Computed values

[r²SCAN] Al2O6Sr3 (C2/c): G-modulus = 42 GPa, elastic modulus = 105 GPa
[G0W0 with spin-orbit coupling] O9Ra3Te2 (P63/mmc): computed VBM–CBM gap = 5.11 eV
[r²SCAN] CaCu5-type LaNi5(10-10): H2O adsorption energy (r2SCAN) = -0.82 eV
[r²SCAN] AlCuZr4 (P4/mmm): net magnetization = 0.00 μB per atom